crystal, space group, system, theory, remark, result, experimental value
iron(II) molybdate, "Cmcm, #63", -, PET-OMat-S (machine-learned potential), -, frequency of the lowest Γ-point optical mode (negative values denote imaginary frequencies) 94.17 1/cm, -
Hf2Ni3CuAl2, P3m1, -, SevenNet-0 (machine-learned potential), -, frequency of the lowest Γ-point optical mode (negative values denote imaginary frequencies) 71.34 1/cm, -
γ-titanium aluminide, -, -, r²SCAN, -, frequency of the lowest Γ-point optical mode (negative values denote imaginary frequencies) 279.6 1/cm, -
HfTa3Zn8, P3m1, -, MACE-MPA-0 (machine-learned potential), -, frequency of the lowest Γ-point optical mode (negative values denote imaginary frequencies) 77.59 1/cm, -
C8H6Se2, "P21/c, #14", keeping the C8H6S2 lattice, rVV10, -, frequency of the lowest Γ-point optical mode (negative values denote imaginary frequencies) 39.07 1/cm, -
Zr6CuBi2, "P-62m, #189", -, vdW-DF-cx, -, frequency of the lowest Γ-point optical mode (negative values denote imaginary frequencies) 75.69 1/cm, -
V3Mo3Ge2, Pmm2, -, MACE-MPA-0 (machine-learned potential), -, frequency of the lowest Γ-point optical mode (negative values denote imaginary frequencies) 82.82 1/cm, -
Sr2UMgO6, "Fm-3m, #225", -, CHGNet 0.3.0 (machine-learned potential), -, frequency of the lowest Γ-point optical mode (negative values denote imaginary frequencies) -152.0 1/cm, -
CsTlCd2Sb2, P-3m1, -, GGA-PBEsol, -, frequency of the lowest Γ-point optical mode (negative values denote imaginary frequencies) 44.46 1/cm, -
SrTeSe2, "P4mm, #99", -, PET-OMat-S (machine-learned potential), -, frequency of the lowest Γ-point optical mode (negative values denote imaginary frequencies) 43.35 1/cm, -
Ac2SeTeCl2, "P-3m1, #164", -, GGA-PBEsol, -, frequency of the lowest Γ-point optical mode (negative values denote imaginary frequencies) 49.72 1/cm, -
Nb2Ga3Si, "Fddd, #70", -, SevenNet-0 (machine-learned potential), -, frequency of the lowest Γ-point optical mode (negative values denote imaginary frequencies) 75.07 1/cm, -
Li2HgSiSeTe3, "P1, #1", -, PET-OMAD-S (machine-learned potential), -, frequency of the lowest Γ-point optical mode (negative values denote imaginary frequencies) 17.02 1/cm, -
C2H9N11O8, "C2/c, #15", -, PET-OMAD-S+D3(BJ) (machine-learned potential), -, frequency of the lowest Γ-point optical mode (negative values denote imaginary frequencies) -55.22 1/cm, -
ZrTi2S, "Cmcm, #63", -, PET-OMat-S (machine-learned potential), -, frequency of the lowest Γ-point optical mode (negative values denote imaginary frequencies) 121.6 1/cm, -
Mn2Ni3Au3, Pmmm, -, GGA-PBEsol, -, frequency of the lowest Γ-point optical mode (negative values denote imaginary frequencies) 82.67 1/cm, -
ZnNi3S4, "P-43m, #215", -, GGA-PBEsol, -, frequency of the lowest Γ-point optical mode (negative values denote imaginary frequencies) 104.5 1/cm, -
Ca2PdGa3Al4, "P-4m2, #115", -, PET-OMat-S (machine-learned potential), -, frequency of the lowest Γ-point optical mode (negative values denote imaginary frequencies) 51.13 1/cm, -
As3N5, "C2/c, #15", -, PET-MAD-S 1.6 (machine-learned potential), -, frequency of the lowest Γ-point optical mode (negative values denote imaginary frequencies) -190.0 1/cm, -
Mg2ZrCu, "P4/mmm, #123", -, SevenNet-l3i5 (machine-learned potential), -, frequency of the lowest Γ-point optical mode (negative values denote imaginary frequencies) 87.30 1/cm, -
Pb5Se5O, "C2/m, #12", -, MACE-MPA-0 (machine-learned potential), -, frequency of the lowest Γ-point optical mode (negative values denote imaginary frequencies) -179.8 1/cm, -
Ag2Al2SeS3, "C2/m, #12", -, PET-OMAD-S (machine-learned potential), -, frequency of the lowest Γ-point optical mode (negative values denote imaginary frequencies) 10.43 1/cm, -
Ca3ZnO, "Pm-3m, #221", -, GGA-PBEsol, -, frequency of the lowest Γ-point optical mode (negative values denote imaginary frequencies) 102.5 1/cm, -
Ta5W4Ru, "P4/mmm, #123", -, GGA-PBEsol, -, frequency of the lowest Γ-point optical mode (negative values denote imaginary frequencies) 45.59 1/cm, -
IrAsF6, "R-3, #148", -, GGA-PBEsol, -, frequency of the lowest Γ-point optical mode (negative values denote imaginary frequencies) 125.8 1/cm; average electronic part of the relative permittivity 4.515; mean long-wavelength refractive index 2.125, -
Mn2Pt3Zn, P-3m1, -, PET-OMat-S (machine-learned potential), not the ground state, frequency of the lowest Γ-point optical mode (negative values denote imaginary frequencies) 37.11 1/cm, -
TiNb2In, P42/mmc, -, PET-OMat-S (machine-learned potential), -, frequency of the lowest Γ-point optical mode (negative values denote imaginary frequencies) 79.29 1/cm, -
Bi3InS6, R3m, -, MACE-MPA-0+D3(BJ) (machine-learned potential), -, frequency of the lowest Γ-point optical mode (negative values denote imaginary frequencies) 18.73 1/cm, -
SiO2, I41/amd, -1% uniaxial strain along [100], GGA-PBEsol, -, frequency of the lowest Γ-point optical mode (negative values denote imaginary frequencies) -40.31 1/cm; average electronic part of the relative permittivity 1.891; mean long-wavelength refractive index 1.375, "unstrained SiO2 (amorphous): refractive index 1.46 (glass); unstrained SiO2 (α-quartz, P3121): electronic permittivity 2.4"
Pt3Co3Al2, "Pmmm, #47", -, EAM (force field), doubtful: it relaxed to a cell whose proportions differ from the given one's by over 8%, frequency of the lowest Γ-point optical mode (negative values denote imaginary frequencies) 81.00 1/cm, -
Fe3Cu3C2, "R32, #155", -, PET-OMat-S (machine-learned potential), -, frequency of the lowest Γ-point optical mode (negative values denote imaginary frequencies) 128.6 1/cm, -
Li3Nb2S11, "C2/c, #15", -, PET-OMAD-S (machine-learned potential), -, frequency of the lowest Γ-point optical mode (negative values denote imaginary frequencies) 21.94 1/cm, -